Calculated properties

HfTi2N3 (space group P-3m1, no. 164), (10-10) surface, 7.9 Å film / vdW-DF / electronic density of states near the Fermi level (within about 0.2 eV) 0.493 states/eV per atom
ordered NiGe0.5Si0.5 (space group P21, no. 4) / LDA / electronic density of states near the Fermi level (within about 0.2 eV) 0.342 states/eV per atom
Nb (niobium), (111) surface, 6.6 Å film / PBEsol / electronic density of states near the Fermi level (within about 0.2 eV) 0.990 states/eV per atom
MnFeTe2 (space group P-3m1, no. 164), (10-10) surface, 7.0 Å film / AM05 / electronic density of states near the Fermi level (within about 0.2 eV) 0.928 states/eV per atom / spin polarisation near the Fermi level -30.64 % / maximum local spin moment 3.496 μ_B
Cs4PBr (space group R-3m, no. 166) / PBEsol (remark: doubtful) / electronic density of states near the Fermi level (within about 0.2 eV) 0.157 states/eV per atom
TaNbCN (space group R3m, no. 160) / PBE / electronic density of states near the Fermi level (within about 0.2 eV) 0.292 states/eV per atom / Fermi-surface average of v_F 7.674 10⁵ m/s
TiMoN2 (space group P-3m1, no. 164), (10-10) surface, 4.9 Å film / PBE / electronic density of states near the Fermi level (within about 0.2 eV) 0.521 states/eV per atom
TiMo2RuN2 (space group Imm2, no. 44), (100) surface, 6.3 Å film / r2SCAN+rVV10 / electronic density of states near the Fermi level (within about 0.2 eV) 0.596 states/eV per atom
NbRu3Al2 (space group Cmmm, no. 65), (010) surface, 6.4 Å film / PBE / electronic density of states near the Fermi level (within about 0.2 eV) 0.515 states/eV per atom
ZrWTe8 (space group P422), (100) surface, 6.5 Å film / PBEsol / electronic density of states near the Fermi level (within about 0.2 eV) 0.743 states/eV per atom
Al2Cu, slab cut parallel to the (101) plane, about 8 Å thick / PBE (remark: doubtful) / electronic density of states near the Fermi level (within about 0.2 eV) 0.363 states/eV per atom
B2 LuAu / r2SCAN / electronic density of states near the Fermi level (within about 0.2 eV) 0.470 states/eV per atom / Fermi-surface average of v_F 7.679 10⁵ m/s
CoCu3 (space group P4/mmm, no. 123) / PBEsol / electronic density of states near the Fermi level (within about 0.2 eV) 0.731 states/eV per atom / Fermi-surface average of v_F 3.746 10⁵ m/s / spin polarisation near the Fermi level -57.66 % / maximum local spin moment 1.618 μ_B
Ru, (001) film, about 10 Å thick / PBE / electronic density of states near the Fermi level (within about 0.2 eV) 1.543 states/eV per atom
O1-cobalt dioxide, 2D sheet, 1 layer / rev-vdW-DF2 / electronic density of states near the Fermi level (within about 0.2 eV) 0.758 states/eV per atom / spin polarisation near the Fermi level -74.78 % / maximum local spin moment 0.754 μ_B
CsCl-type CoTi, (110) surface, 12.7 Å film / PBEsol / electronic density of states near the Fermi level (within about 0.2 eV) 0.895 states/eV per atom / spin polarisation near the Fermi level 23.28 % / maximum local spin moment 0.805 μ_B
B2 rhodium aluminide (space group Pm-3m, no. 221), (110) surface, 12.7 Å film / PBEsol / electronic density of states near the Fermi level (within about 0.2 eV) 0.327 states/eV per atom
W (tungsten), (110) surface, 11.2 Å film / PBE / electronic density of states near the Fermi level (within about 0.2 eV) 0.667 states/eV per atom
MoGeSi (space group I4mm, no. 107), (110) surface, 4.6 Å film / optB88-vdW / electronic density of states near the Fermi level (within about 0.2 eV) 0.700 states/eV per atom
AuAg3 (space group C2/m, no. 12) / PBE / electronic density of states near the Fermi level (within about 0.2 eV) 0.243 states/eV per atom
MoNiSi, (110) film, about 10 Å thick (on the ordered crystal's own axes), with V for the outermost Mo / r2SCAN / electronic density of states near the Fermi level (within about 0.2 eV) 0.726 states/eV per atom / spin polarisation near the Fermi level 62.26 % / maximum local spin moment 1.929 μ_B
CoSn2 (space group I4/mcm) / LDA / electronic density of states near the Fermi level (within about 0.2 eV) 0.487 states/eV per atom
cubic YSn3, (111) surface, 10.7 Å film / PBEsol (remark: doubtful) / electronic density of states near the Fermi level (within about 0.2 eV) 0.469 states/eV per atom
Cu3Ga (space group P63/mmc, no. 194) / PBE / electronic density of states near the Fermi level (within about 0.2 eV) 0.300 states/eV per atom
D022 niobium trialuminide / PBE / electronic density of states near the Fermi level (within about 0.2 eV) 0.132 states/eV per atom
ordered BaGe0.5Si0.5, slab cut parallel to the (010) plane, about 8 Å thick (on the ordered crystal's own axes), with As for the outermost Si / PBE / electronic density of states near the Fermi level (within about 0.2 eV) 0.896 states/eV per atom
PdNiGeSi (space group Pmn21) / PW91 / electronic density of states near the Fermi level (within about 0.2 eV) 0.275 states/eV per atom
PtNi3Al4 (space group Cmmm, no. 65), (100) surface, 5.8 Å film / PBEsol / electronic density of states near the Fermi level (within about 0.2 eV) 0.469 states/eV per atom
body-centered cubic gold, (111) surface, 7.5 Å film / PBEsol / electronic density of states near the Fermi level (within about 0.2 eV) 0.311 states/eV per atom
ordered Hf0.5Zr0.5SeTe (space group Pm, no. 6) / LDA / electronic density of states near the Fermi level (within about 0.2 eV) 0.235 states/eV per atom
TaNb2C3 (space group P-3m1, no. 164) / PBE / electronic density of states near the Fermi level (within about 0.2 eV) 0.314 states/eV per atom
CSi4 (space group C2/m, no. 12) / PBE / electronic density of states near the Fermi level (within about 0.2 eV) 0.097 states/eV per atom